compound & space group & system & experimental value & theory & remark & result \\
\hline
HfTi₂S₅Se & P3m1 & on the lattice of HfZr2S5Se & - & r²SCAN+D3(BJ) & - & minimum optical phonon frequency ω_min at the Γ point (imaginary modes negative) -49.94 1/cm \\
Sc₄As₃S & Cmmm & -2% biaxial strain in the (001) plane & - & HSE06 & - & density of states within about 0.2 eV of the Fermi energy 0.199 states/eV per atom; energy difference ΔE with respect to the unstrained lattice 10.41 meV per atom; average in-plane stress (σxx + σyy)/2 (tensile > 0) -4.354 GPa \\
ZrTiNbAu & P4mm & - & - & PET-OMat-S (machine-learned potential) & - & elastic stiffness constant C44 55.90 GPa; polycrystalline Poisson's ratio ν (Hill average) 0.361; vL (polycrystal) 4.365 km s⁻¹; polycrystalline shear wave velocity 2.034 km s⁻¹; elastic Debye temperature θD 256.7 K \\
chalcopyrite ZnSiSb₂ & - & +0.5% biaxial strain in the (100) plane & - & SevenNet-0+D3(BJ) (machine-learned potential) & - & minimum optical phonon frequency ω_min at the Γ point (imaginary modes negative) 36.65 1/cm \\
PbMg₃Se₂Te₂ & Amm2 & - & - & BLYP & - & average electron effective mass 0.29 m0 \\
ordered ZnSe₀.₁₂₅Te₀.₈₇₅ & P4̄m2 & - & - & r²SCAN+D3(BJ)-ATM & - & formation enthalpy -0.57 eV atom⁻¹ \\
Cs2NaInBr6 & Fm-3m & - & - & GGA-PBEsol & - & volume per atom 34.0 Å³/atom \\
Zr2InC & R3m & - & - & GGA-PBEsol & - & volume per atom 17.9 Å³/atom \\
1T-ZrTe2 & P-3m1 & +4.5% uniaxial strain along [1-100] & - & LDA & - & computed band gap 0.00 eV \\
VRh & Pm-3m & - & - & MS2 & - & density of states within about 0.2 eV of the Fermi energy 0.965 states/eV per atom; average electron speed at the Fermi level 4.245 10⁵ m/s; near-EF spin polarization 59.73 %; largest local spin magnetic moment μ_spin 1.380 μB \\
GaAlNAs & P2221 & -2% biaxial strain in the (010) plane & - & r²SCAN & doubtful & ρ(300 K) 66.4 μΩ cm \\
ScPt₆Zn & P4/mmm & - & - & HSE06 & - & formation enthalpy -0.84 eV atom⁻¹ \\
MgPt₂Sn & I4/mmm & - & - & LDA & - & density of states within about 0.2 eV of the Fermi energy 0.398 states/eV per atom; average electron speed at the Fermi level 8.747 10⁵ m/s; elastic stiffness constant C11 246.1 GPa; elastic stiffness constant C12 91.74 GPa; elastic stiffness constant C13 168.9 GPa; elastic stiffness constant C33 168.8 GPa \\
CsPbTlCl₆ & P312 & - & - & MACE-MPA-0 (machine-learned potential) & - & formation enthalpy -1.31 eV atom⁻¹ \\
CsMgAuS₂ & Cmme & - & - & GGA-PBEsol & - & minimum optical phonon frequency ω_min at the Γ point (imaginary modes negative) 26.82 1/cm; relative permittivity εr (electronic contribution, averaged over directions) 4.998; polarization-averaged long-wavelength refractive index 2.236 \\
MgPb₃S₃Se & R3m & - & - & GGA-PBEsol & - & formation enthalpy -0.74 eV atom⁻¹ \\
ScInAlGaN4 & Cm & - & - & HSE06 & - & formation enthalpy -0.70 eV atom⁻¹ \\
LiLa₂AuO₂Se₂ & P4̄m2 & - & - & MACE-MPA-0 (machine-learned potential) & - & elastic stiffness constant C44 8.71 GPa; polycrystalline Poisson's ratio ν (Hill average) 0.364; vL (polycrystal) 3.647 km s⁻¹; polycrystalline shear wave velocity 1.685 km s⁻¹; elastic Debye temperature θD 210.2 K \\
zinc blende ZnSe & - & +3% uniaxial strain along [001], other dimensions held & unstrained ZnSe (zincblende, F-43m): static permittivity = 9.2 & SOGGA & doubtful & total (electronic + ionic) dielectric constant 10.6 \\
InGaB2N4 & I-42m & at 1.5 GPa & - & r²SCAN & - & lattice constant a 4.078 Å; unit cell dimension c 8.821 Å; theoretical density 5.936 g/cm^3; average nearest-neighbor distance 1.746 Å; minimum first-shell distance around In 2.062 Å; first-shell In bond distance (max.) 2.062 Å \\
AlSb & F-43m & - & band gap = 1.65 eV (zincblende) & GLLB-SC & - & computed band gap 2.06 eV \\
ordered In₀.₇₅Ga₀.₂₅Te₀.₂₅Se₀.₅S₀.₂₅ & Pm & - & - & r²SCAN & - & volume per atom 27.5 Å³/atom \\
HfZr₂B₆ & P6/mmm & - & - & OFR2 & - & computed band gap 0.00 eV \\
ordered K₁.₅Na₀.₅N₂Br & Cm & - & - & optB88-vdW & - & formation enthalpy -0.97 eV atom⁻¹ \\
Be₂Cd₃Te₅ & I4̄m2 & - & - & PET-OMat-S (machine-learned potential) & - & minimum optical phonon frequency ω_min at the Γ point (imaginary modes negative) 29.56 1/cm \\
Na₂CdHfSe₂Te₂ & Fmm2 & - & - & rev-vdW-DF2 & - & computed smallest direct gap 1.105 eV \\
CaPdAgGa & R3m & - & - & PET-OMAD-S (machine-learned potential) & - & elastic stiffness constant C44 19.56 GPa; polycrystalline Poisson's ratio ν (Hill average) 0.313; vL (polycrystal) 3.523 km s⁻¹; polycrystalline shear wave velocity 1.837 km s⁻¹; elastic Debye temperature θD 224.7 K \\
CsAgMgTe₂ & I4̄m2 & - & - & B3LYP & - & computed band gap 2.92 eV \\
BeHgZn₂S₄ & R3m & -1.5% uniaxial strain along [1-100] & - & r²SCAN & - & volume per atom 19.5 Å³/atom \\
Al₅Sn & Cmmm & - & - & GGA-PBEsol & without LO-TO splitting & highest optical phonon frequency at Γ 289 1/cm \\
SrCaZnAs₂ & Cmc2₁ & - & - & PET-OMAD-S (machine-learned potential) & - & bulk modulus B0 45 GPa \\
rock salt zirconium carbide & Fm3̄m & -2% uniaxial strain along [111] & - & rev-vdW-DF2 & - & computed band gap 0.00 eV \\